Calculated properties

* zinc-blende MgSe (space group F$\bar{4}$3m), (111)-plane biaxial strain: -1.2%: r²SCAN+D3(BJ) (remark: without LO-TO splitting) highest optical phonon frequency at Γ 286 cm⁻¹
* tetragonal Rh$_{2}$NiIn$_{4}$ (space group I4/mmm): HISS computed band-gap energy 0.00 eV
* TiNbCu (space group P4/nmm): DFT-LDA (remark: doubtful: it includes the strain energy of another functional's geometry) formation energy from the elements -0.08 eV/atom
* tetragonal Fe$_{2}$Pt$_{3}$ (space group I4/mmm): AM05 computed band-gap energy 0.00 eV
* tetragonal NiPdIn$_{4}$ (space group P4/mmm): PET-OMat-S (machine-learned potential) formation energy from the elements -0.26 eV/atom
* tetragonal Ag$_{2}$ZnSiS$_{4}$ (space group I$\bar{4}$): DFT (PBEsol) (remark: without LO-TO splitting) highest optical phonon frequency at Γ 486 cm⁻¹
* monoclinic MgInAlSe$_{2}$S$_{2}$ (space group C2): r2SCAN meta-GGA conduction-band effective mass 0.27 m0
* Zn2CuAl3 (space group P-3m1): DFT (PBEsol) D$_{calc}$ 5.197 g/cm³, mean nearest-neighbor separation 2.640 Å, a 4.362 Å, unit cell dimension c 5.337 Å, average of the 8 shortest interatomic distances from the Zn site 2.679 Å
* monoclinic Mo$_{2}$ReSSe$_{5}$ (space group Cm): HSE06+D3(BJ) computed band-gap energy 0.00 eV
* orthorhombic Ta$_{3}$W$_{2}$Nb (space group Cmm2): HSE06 hybrid DFT electronic DOS in a window of about ±0.2 eV centered on the Fermi energy 0.785 states/eV per atom
* NaFeS3 (space group R-3), +2% biaxial strain in the (0001) plane, other dimensions held: PET-MAD-S 1.6 (machine-learned potential) (remark: doubtful: it relaxed to a cell whose proportions differ from the given one's by over 8%; without LO-TO splitting) highest optical phonon frequency at Γ 382 cm⁻¹
* orthorhombic CsRbNa$_{2}$Ti$_{2}$O$_{6}$ (space group Amm2), uniaxial [100] strain of +3.6%: DFT (PBEsol) (remark: without LO-TO splitting) highest optical phonon frequency at Γ 806 cm⁻¹
* tetragonal FeAlGe (space group P4/nmm): r2SCAN meta-GGA (remark: without LO-TO splitting) highest optical phonon frequency at Γ 372 cm⁻¹
* rhombohedral Na$_{3}$Ag$_{3}$Sb$_{2}$ (space group R$\bar{3}$m), uniaxial [0001] strain of +2%: r2SCAN meta-GGA energy difference ΔE with respect to the unstrained lattice 1.237 meV per atom, uniaxial normal stress (compression negative) 0.750 GPa
* monoclinic Ta$_{2}$CrMn$_{2}$Co (space group C2/m): PBEsol+DMFT maximum PM-phase persistent d-shell moment 0.373 Bohr magnetons, maximum short-time (τ = 0) d-shell moment 1.992 Bohr magnetons, quasiparticle mass renormalization 1.328
* BeHg2ZnTe4 (space group R3m), +2.4% biaxial strain in the (10-10) plane, other dimensions held: r2SCAN meta-GGA energy difference ΔE with respect to the unstrained lattice 11.38 meV per atom, mean biaxial stress (tension positive) 2.361 GPa